DFT results

interstitial H in amorphous InGaZnO4 (cooled at 3 K/ps), 168-atom sample no. 8 | HSE06 (relaxed in HSE06) + transition-state theory with r²SCAN prefactors (remark: a learned potential made the glass; the activation energy is too high, to judge by measurements) | log₁₀(D / cm² s⁻¹) in charge state +1 at 100 °C: -19.0 | log₁₀(D / cm² s⁻¹) in charge state +1 at 200 °C: -15.3 | log₁₀(D / cm² s⁻¹) in charge state +1 at 300 °C: -13.0 | log₁₀(D / cm² s⁻¹) in charge state +1 at 400 °C: -11.3